{"compound": "tetragonal BaSrTi2O6(100) [perovskite (110)]/cubic SiGe(110) stack", "method": "r2SCAN+rVV10 with HSE06 band edges", "valence offset (film less substrate) [eV]": -3.15, "conduction offset (film less substrate) [eV]": -0.853}
{"compound": "BiLuO3/LaYO3 heterojunction on LaYO3(001)", "method": "a dielectric-dependent hybrid+SOC", "hole barrier from the first layer into the second [eV]": 0.817, "calculated first layer's gap [eV]": 3.57, "calculated second layer's gap [eV]": 6.86}